Computed values

Within transition-state theory on rev-vdW-DF2//r2SCAN+rVV10 (no better than guessing on published processes), the initial uptake of HfCl4 after the inhibitor p-toluidine (100 Pa; a layer with a one-molecule gap in each cell wherever it stays) on bare W(110) as against amorphous SiO2 with 4.1 × 10¹⁴ OH/cm² (partial pressure of the precursor: 10 Pa) (remark: this method missed its lab check on sticking probabilities; first steps on ideal surfaces, not a film's selectivity; one patch of a glass that a learned potential made; the slab has a lower form; this approach missed its lab check on selectivity; uptake on W(110) may be too high) is found to have a log10 of the ratio of the uptake rate on W(110) to that on SiO2 at 150 °C of 0.1, a log10 of the ratio of the uptake rate on W(110) to that on SiO2 at 250 °C of 0.4 and a log10 of the ratio of the uptake rate on W(110) to that on SiO2 at 350 °C of 1.0.